CdTeO2F2 (#109), (1 0 0) face
functional: r²SCAN
ionization energy: 7.58 eV

CdHgMg2Te4 (#31), (0 1 0) face
functional: r2SCAN+rVV10
ionization energy: 5.85 eV

Hg3Cd4Te6I2 (Cm), (010) surface
functional: r²SCAN
ionization energy: 5.48 eV

arsenolite (As4O6), (1 1 1) face
functional: r²SCAN
ionization energy: 7.08 eV